When a nearest-neighbor P_C–P_Si pair in 4H-silicon carbide in P6_3mc (4H polytype, charge +1, spin 1/2, on the hexagonal site of C and the quasi-cubic site of Si, about Cs symmetry, nucleus: C with 1 P at 1.79 Å and 3 Si at 1.90 to 1.93 Å, 1.79 Å from the atom with the most spin, mean of 2 alike) is calculated with DFT-HSE06 (remark: this charge is never the stable one), the A(¹³C) principal value (smallest in magnitude) is 24.9 MHz, the principal ¹³C hyperfine coupling constant of intermediate magnitude is 25.2 MHz, the ¹³C hyperfine tensor eigenvalue with the largest absolute value is 31.1 MHz and the core contribution to A_iso(¹³C) is -0.32 MHz. We ran DFT-HSE06 on Zn_C in carbon in Fd-3m (charge 0, spin 1, about C2v symmetry, nucleus: C with 3 C at 1.49 to 1.50 Å and 1 Zn at 1.84 Å, with the most spin, mean of 2 alike) and found that its A(¹³C) principal value (smallest in magnitude) is 9.43 MHz, its principal ¹³C hyperfine coupling constant of intermediate magnitude is 10.7 MHz, its ¹³C hyperfine tensor eigenvalue with the largest absolute value is 86.9 MHz and its core contribution to A_iso(¹³C) is -30.6 MHz.